r²SCAN+rVV10 run on bare (001) surface of C54-TiSi2, surface Ti atom (bonded to H and 8 Si, and to Si of the adsorbate; level with the adsorbate-free surface's top heavy atom) beside reacted SiH2Cl2 (split into SiH2 (on Si and Ti) and 2 × Cl (on Ti)), surface coverage 0.64 nm⁻² (remark: the thin slab distorts; the surface is metastable, as it has a lower form; other products may be lower) finished: r(Ti-H) = 1.93 Å, minimum Ti–Si bond length = 2.57 Å, length of the longest titanium–silicon bond = 2.90 Å, substrate–adsorbate bond distance d(Ti–Si) = 2.66 Å